Computed values

amorphous Si55B37Ca8 oxide
functional: r2SCAN meta-GGA
remark: a learned potential made the glass
static dielectric constant: 4.54

amorphous ZrAlHfNbOx (Zr:Al:Hf:Nb = 50:28:16:6)
functional: r2SCAN with HSE06's shift
remark: a learned potential made the glass
theoretical optical band gap (Tauc): 4.71 eV
refractive index at a wavelength of 633 nm: 2.093

amorphous Ge–As–S (34 at.% Ge, 23 at.% As and 43 at.% S)
functional: r2SCAN with HSE06's shift
remark: a learned potential made the glass; this method failed a lab check: Tauc gap, between like materials
theoretical optical band gap (Tauc): 1.18 eV

amorphous AlTaScOx (Al:Ta:Sc = 73:22:5)
functional: r2SCAN meta-GGA
remark: a learned potential made the glass
static dielectric constant: 10.8